Simulation summary

crystal & system & functional & remark & result \\
\hline
dissociation of adsorbed Rh(cyclo[C(CH$_2$)CHCHCHCH]) into Rh* and cyclo[C(CH$_2$)CHCHCHCH]* on Rh(111) & - & harmonic transition-state theory on rev-vdW-DF2 & this method missed its lab check on barriers; the saddle has no imaginary mode on a rigid slab & log10 of the forward rate constant in s⁻¹ (200 °C) 8.7; log10 of the forward rate constant in s⁻¹ (300 °C) 9.5; log10 of the forward rate constant in s⁻¹ (400 °C) 10.0; log10 of the backward rate constant in s⁻¹ (300 °C, per site at unit coverages) 9.4 \\
H$_2$O(a) + I(a) → HI(a) + OH(a) on tetragonal MoSi$_2$(112) (Si-terminated) & - & harmonic transition-state theory on optB88-vdW//rev-vdW-DF2 & the same calculation in rev-vdW-DF2 missed its lab check on barriers & log10 of the forward rate constant in s⁻¹ (200 °C, per site at unit coverages) 10.2; log10 of the forward rate constant in s⁻¹ (300 °C, per site at unit coverages) 10.5; log10 of the forward rate constant in s⁻¹ (400 °C, per site at unit coverages) 10.7; log10 of the backward rate constant in s⁻¹ (300 °C, per site at unit coverages) 11.9 \\
HCOO(a) → HCO(a) + O(a) on the Ru(10$\bar{1}$5) facet & - & harmonic transition-state theory on optB88-vdW//rev-vdW-DF2 & the same calculation in rev-vdW-DF2 missed its lab check on barriers; a much lower path may exist & log10 of the forward rate constant in s⁻¹ (200 °C) -0.1; log10 of the forward rate constant in s⁻¹ (300 °C) 2.0; log10 of the forward rate constant in s⁻¹ (400 °C) 3.6; log10 of the backward rate constant in s⁻¹ (300 °C, per site at unit coverages) 1.3 \\
the reaction Mo(N(CH3)2)2N* + H* → Mo(N(CH3)2)N* + HN(CH3)2* on Mo/N-terminated β-Mo2N(001) & - & harmonic transition-state theory on rev-vdW-DF2 & this method missed its lab check on barriers; the saddle is only one stage's, and another may be higher; DFT didn't follow the whole path & log10 of the forward rate constant in s⁻¹ (200 °C, per site at unit coverages) -3.6; log10 of the forward rate constant in s⁻¹ (300 °C, per site at unit coverages) -0.7; log10 of the forward rate constant in s⁻¹ (400 °C, per site at unit coverages) 1.4; log10 of the backward rate constant in s⁻¹ (300 °C, per site at unit coverages) 6.6 \\
reaction TiCpCl3* → TiCl3* + (Cp)* on Al-terminated Al3Ti(110) & - & harmonic transition-state theory on rev-vdW-DF2 & this method missed its lab check on barriers; only an estimate, as no saddle converged & log10 of the forward rate constant in s⁻¹ (200 °C) 6.2; log10 of the forward rate constant in s⁻¹ (300 °C) 7.2; log10 of the forward rate constant in s⁻¹ (400 °C) 7.9; log10 of the backward rate constant in s⁻¹ (300 °C, per site at unit coverages) 3.8; log10 of the reaction probability per collision from the gas (300 °C) -1.9 \\
MoOCl$_4$* dissociation to MoOCl$_3$* + Cl* on NH/Mo(110) with 5.3 NH species/nm² & 1.12 nm² cell & harmonic transition-state theory on RPBE//rev-vdW-DF2 & the layer rearranges into a higher form than its reference, and a lower one may exist; a pose with a barely broken bond is lower; an adsorbed state may be short-lived; it may split as it lands; no saddle, as the path falls straight to the products; may be too fast, as any rise to the separated fragments isn't counted & log10 of the forward rate constant in s⁻¹ (200 °C) 12.4; log10 of the forward rate constant in s⁻¹ (300 °C) 12.4; log10 of the forward rate constant in s⁻¹ (400 °C) 12.4 \\
the reaction P2* → 2 P* on Si-terminated CoSi2(111) & - & harmonic transition-state theory on rev-vdW-DF2 & this method missed its lab check on barriers; the saddle has no imaginary mode on a rigid slab & log10 of the forward rate constant in s⁻¹ (200 °C) 8.7; log10 of the forward rate constant in s⁻¹ (300 °C) 9.4; log10 of the forward rate constant in s⁻¹ (400 °C) 9.9; log10 of the backward rate constant in s⁻¹ (300 °C, per site at unit coverages) 11.9 \\
CHNH$_2$(a) → CHNH(a) + H(a) on the Ir(111) facet & - & harmonic transition-state theory on r2SCAN+rVV10//rev-vdW-DF2 & the same calculation in rev-vdW-DF2 missed its lab check on barriers & log10 of the forward rate constant in s⁻¹ (200 °C) 2.4; log10 of the forward rate constant in s⁻¹ (300 °C) 4.3; log10 of the forward rate constant in s⁻¹ (400 °C) 5.7; log10 of the backward rate constant in s⁻¹ (300 °C, per site at unit coverages) 3.1 \\
surface reaction BO(ads) → B(ads) + O(ads) on Al/Ni-terminated NiAl(110) & - & harmonic transition-state theory on r2SCAN+rVV10//rev-vdW-DF2 & the same calculation in rev-vdW-DF2 missed its lab check on barriers; the barrier may be too low, as DFT didn't follow the whole path & log10 of the forward rate constant in s⁻¹ (200 °C) -2.5; log10 of the forward rate constant in s⁻¹ (300 °C) 0.1; log10 of the forward rate constant in s⁻¹ (400 °C) 1.9; log10 of the backward rate constant in s⁻¹ (300 °C, per site at unit coverages) 6.1 \\
reaction cyclo[CCHCCHCH]* → CHCCHCHC* on N-terminated ε-TaN(10-11) & - & harmonic transition-state theory on RPBE//rev-vdW-DF2 & - & log10 of the forward rate constant in s⁻¹ (200 °C) 2.1; log10 of the forward rate constant in s⁻¹ (300 °C) 4.2; log10 of the forward rate constant in s⁻¹ (400 °C) 5.6; log10 of the backward rate constant in s⁻¹ (300 °C) -0.4 \\
amidinate ligand loss from Al(CH$_3$CH(CH$_2$)CH$_3$)(Me-amd)* to give Al(CH$_3$CH(CH$_2$)CH$_3$)* and Me-amd* on Al/Ir-terminated IrAl(110) & Me-amd: N,N'-dimethylacetamidinate & harmonic transition-state theory on optB88-vdW//rev-vdW-DF2 & the same calculation in rev-vdW-DF2 missed its lab check on barriers & log10 of the forward rate constant in s⁻¹ (200 °C) 3.7; log10 of the forward rate constant in s⁻¹ (300 °C) 5.2; log10 of the forward rate constant in s⁻¹ (400 °C) 6.3; log10 of the backward rate constant in s⁻¹ (300 °C, per site at unit coverages) 8.7 \\
reaction Al(acac)(CH3)2* → Al(acac)(CH3)* + CH3* on Al/Co-terminated CoAl(110) & acac: acetylacetonate & harmonic transition-state theory on RPBE//rev-vdW-DF2 & the program warned about an electronic state; the reactant is unbound in this method, so this means little & log10 of the forward rate constant in s⁻¹ (200 °C) 11.4; log10 of the forward rate constant in s⁻¹ (300 °C) 11.8; log10 of the forward rate constant in s⁻¹ (400 °C) 12.1 \\